## the gas-phase ion-pair formation e⁻ + GaMe3(OMe2) → GaMe3⁻ + Me2O⁺ + e⁻
r²SCAN-D4//ωB97X-D3(BJ) results
remark: not checked against measurements
thermodynamic energy threshold E_thr at 0 K: 10.04 eV

## gas-phase dissociative electron attachment e⁻ + GeMe2(OMe) → GeMe2⁻ + OCH3
ωB97M-V//ωB97X-D3(BJ) results
remark: not checked against measurements
thermodynamic energy threshold E_thr at 0 K: 2.10 eV